Calculated properties

compound & method & remark & single-path rate of adatom descent at the step via atomic exchange at 25 °C [s⁻¹] & single-path rate of adatom descent at the step via atomic exchange at 100 °C [s⁻¹] & single-path rate of adatom descent at the step via atomic exchange at 250 °C [s⁻¹] \\
\hline
a single Mo adatom at an A step (with a square microfacet) of Ag(111) & transition-state theory on RPBE with r2SCAN+rVV10's prefactor & the same calculation in r2SCAN+rVV10 missed its lab check on barriers; the adatom is metastable, as it's lower once it enters or rearranges the surface; the prefactor is assumed, and may be tenfold off & 2.5e+09 & 8.5e+09 & 3.4e+10 \\